compound	symmetry	theory	cell parameter a [Å]	c [Å]	density [g/cc]	average nearest-neighbor distance [Å]
Al$_4$CuIr	I422, #97	DFT-r2SCAN	6.027	4.956	6.708	2.544